Computed values

Compound  Space group  System  Theory  Remark  Result
In2MnS2Se2  P1, no. 1  at the lattice parameters of MnGa2S2Se2  M08-HX  -  magnetic moment 0.71 μB per atom
Ge4MoNi2Si4W  C222, no. 21  -  DFT-LDA  doubtful: it includes the strain energy of another functional's geometry  formation energy 0.05 eV per atom